Calculated properties

## ScAg2Si2 (I4/mmm)
r²SCAN results
nearest neighbours (Si–Si): 2.24 Å
nearest neighbours (Ag–Si): 2.56 Å
nearest neighbours (Sc–Si): 3.04 Å

## RbSrMgBr5 (C2/c)
r2SCAN+rVV10 results
formation energy: -2.00 eV/atom

## Sb2P4O13 (C2/c)
r2SCAN+rVV10 results
field gradient Vzz (Sb): -27.1 ×10²¹ V/m²
field gradient's asymmetry (Sb): 0.15
quadrupole coupling size (Sb): 356 MHz
highest NQR line (Sb): 106 MHz

## Li3Mg2AuO6 (C2/m)
r²SCAN results
electron mass (at 5° from [101]): 0.98 m_e
electron mass (along b): 3.5 m_e
electron mass (at 5° from [10−1]): 8.1 m_e